Calculated properties

crystal; case; theory; remark; harmonic vibrational frequency [cm^-1]; harmonic wavenumber with deuterium substituted for hydrogen [cm^-1]
otherwise H-terminated Si(001)-2×1; "band of the rock of SiH2 bonded to two Si (one mode per cell) at the reacting site before the step Cl* + H* → HCl(g) (with one atom from each of two neighbouring top atoms that aren't dimerised (SiH-Cl and SiH-H); each site atom also has an outer H), 2.4 nm² cell"; r2SCAN+rVV10; less sure, as it couples to atoms that were held; 383; 300